{"formula": "polar orthorhombic (Pca21) ZrO2 with Sr on 3.12% of the cation sites and compensating vacancies on 1.56% of the O sites", "case": "(001) film at -2% biaxial strain, one quasi-random Zr31SrO63 cell, uniform polarization reversal with oxygen crossing the cation planes, through Pbcm", "xc": "r2SCAN", "remark": "the same calculation in r2SCAN+rVV10 missed its lab check; real films switch at far lower fields", "intrinsic switching field from the maximum slope of the energy path, forward [MV/cm]": 15.9, "backward intrinsic coercive field (maximum-slope estimate from the switching path) [MV/cm]": 17.4}
{"formula": "an antiparallel bilayer of ZrSe2 in AbC AcB stacking", "case": "sites lettered from the bottom, anions in capitals, doped by two symmetric gates, carriers at 300 K, atoms held fixed", "xc": "rev-vdW-DF2 with spin-orbit coupling", "remark": "not checked against measurements", "n_1/n_tot (layers numbered from the bottom) at electron doping n_tot = 0.3×10¹³ cm⁻²": 0.10, "n_2/n_tot (layers numbered from the bottom) at electron doping n_tot = 0.3×10¹³ cm⁻²": 0.90, "n_1/n_tot (layers numbered from the bottom) at electron doping n_tot = 1×10¹³ cm⁻²": 0.22, "n_2/n_tot (layers numbered from the bottom) at electron doping n_tot = 1×10¹³ cm⁻²": 0.78, "n_1/n_tot (layers numbered from the bottom) at electron doping n_tot = 3×10¹³ cm⁻²": 0.37, "n_2/n_tot (layers numbered from the bottom) at electron doping n_tot = 3×10¹³ cm⁻²": 0.63}
{"formula": "an interstitial O2 molecule in amorphous In-Ga-Zn oxide (In:Ga:Zn = 1:3:2)", "case": "mean over sites beside voids, Fermi level at the conduction band minimum, against O2 gas", "xc": "HSE06", "remark": "a learned potential made the glass; not checked against measurements, and a related check on crystals missed; without dispersion", "energy required to form the defect in charge state 0 [eV]": 1.08, "energy required to form the defect in charge state -1 [eV]": 0.30, "energy required to form the defect in charge state -2 [eV]": -0.36}
{"formula": "the aqueous cleavage of the Ga-As bond of Ga(OH)2(H2O)-AsH2 (a cluster model of GaAs) by water", "case": "6 further explicit waters, in pure water, hydrolysis", "xc": "r²SCAN-D4/SMD//B3LYP-D4", "remark": "this method missed its lab check; the change with temperature is unreliable; the metal has fewer neighbors than in many solids, so may react far more easily than its film; the metal may hold too few waters; ωB97M-V's barriers on metals are below measured ones", "common logarithm of the transition-state theory (TST) rate per bond per second in pure water at 80 °C": 2.8, "common logarithm of the transition-state theory (TST) rate per bond per second in pure water at 160 °C": 3.8}
{"formula": "Si(111), with one H on each top Si atom", "case": "ordered monolayer of the alkene C12H7F17 (Si-H* + R-CH=CH2 → Si-CH2CH2R*, R = 1H,1H,2H,2H-perfluorodecyl)", "xc": "BEEF-vdW on rev-vdW-DF2 geometries", "remark": "this kind of calculation missed its lab check", "surface coverage that minimizes the energy per molecule (out of 2.23, 2.61 and 3.13) [molecules/nm²]": 3.13}
{"formula": "aqueous Si-O bond rupture in the Si(NHSiH₃)₂(OH)-OSiH₃ cluster model of Si oxynitride with H₃PO₄ as the etching species", "case": "with 3 extra explicit water molecules and 1 M etchant, via an associative route", "xc": "ωB97M-V/C-PCM//B3LYP-D4", "remark": "this method missed its lab check", "Gibbs energy change ΔG for forming the prereaction complex from the separated reactants at 25 °C [kJ/mol]": 16.8, "ΔG_TS1 relative to the sum of the isolated reactants (Si–O bond making, T = 25 °C) [kJ/mol]": 46.8, "Gibbs energy change from the separated reactants to the first intermediate (adduct) at 25 °C [kJ/mol]": 10.5, "relative Gibbs energy of TS2 (hydrogen transfer, 25 °C, separated reactants as zero) [kJ/mol]": 28.2, "Gibbs free energy of the second intermediate (adduct) relative to the separated reactants at 25 °C [kJ/mol]": 5.3, "ΔG‡ for Si-O bond formation via TS3 measured from the separated reactants at 25 °C [kJ/mol]": 45.2}
{"formula": "monoclinic HfO₂(1̄11) hydroxylated to 2.3 bridged and 2.3 terminal OH groups/nm²", "case": "Hf atom (bonded to 4 O, and to 2 O of the surface) of intact adsorbed Hf(OMe)4, adsorbate coverage of 0.76 per nm²", "xc": "r²SCAN ΔSCF on r²SCAN+rVV10 geometries", "remark": "not checked against measurements; a bond of the surface opens; less sure for a transition metal in a compound", "core-level Hf 4f7/2 binding-energy shift (relative to Hf bonded to 4 O in gaseous Hf(OMe)4) [eV]": -0.10, "initial-state part of the Hf 4f7/2 shift (relative to Hf bonded to 4 O in gaseous Hf(OMe)4) [eV]": 1.11, "final-state (screening) part of the Hf 4f7/2 shift (relative to Hf bonded to 4 O in gaseous Hf(OMe)4) [eV]": -1.21}
{"formula": "quartz (SiO₂)", "sg": "P3₂21", "case": "Ge replacing Si, charge 0, atom: Si with 4 O at 1.61 to 1.62 Å, 4.9 Å from the defect", "xc": "r2SCAN", "net Bader charge on Si in the ground state [e]": 3.26, "Si Bader charge variation ΔQ with respect to the perfect lattice [e]": 0.00}
{"formula": "initially bare wurtzite ZnO(101̄0) with 1.5 O/nm² each replaced by 2 F", "case": "removal of one surface atom as ZnF2(g), simulation cell with a 1.34 nm² cross-section parallel to the surface", "xc": "HSE06//r²SCAN+rVV10", "remark": "not checked against measurements; an upper bound", "removal energy of the most easily removed site found, with surface species providing any ligands [eV]": 2.99}
{"formula": "amorphous 4:1:1 indium-gallium-zinc oxide", "case": "In atom (neighbours O at 2.06, 2.10, 2.10, 2.11 and 2.45 Å; nearest metal Ga at 3.01 Å; 2.39 Å from the defect) at an O vacancy (charge +2; the missing O was bonded to 3 In and 1 Ga; nearest metals In at 2.2 Å, In at 2.3 Å, In at 2.4 Å, Ga at 2.4 Å and In at 3.1 Å)", "xc": "HSE06 ΔSCF on r²SCAN geometries", "remark": "not checked against measurements; a learned potential made the glass; without the cell's charged background, about 0.2 eV higher per unit of positive charge", "In 3d core-level shift (CLS) from the mean In binding energy in the pristine film [eV]": 0.67}
{"formula": "aqueous conversion of [Hf(CHO2)(OH)3(H2O)2] (distorted octahedral, singlet, ligand bound by 1 carboxyl O) to [Hf(CHO2)(OH)3(H2O)] (octahedral, singlet, ligand bound by 2 carboxyl O)", "case": "balanced by liquid water; ligand, in any protonation state: formate", "xc": "ωB97M-V/SMD//B3LYP-D4 with no outer waters", "remark": "not checked against measurements", "Gibbs energy change under standard-state conditions at 25 °C [kJ/mol]": 11.2}
{"formula": "vacancy-compensated B-doped Pca2₁ ZrO₂, B on 6.25% of cation sites and vacancies on 1.56% of O sites", "case": "stress-free, one Zr₃₀B₂O₆₃ SQS, monodomain, 1 = long axis, 3 = polarization direction with fluorite as the nonpolar reference", "xc": "r²SCAN+rVV10", "remark": "not checked against measurements", "elastic stiffness C11 [GPa]": 343, "elastic stiffness C22 [GPa]": 348, "elastic stiffness C33 [GPa]": 345, "elastic stiffness C23 [GPa]": 126, "elastic stiffness C13 [GPa]": 115, "elastic stiffness C12 [GPa]": 139}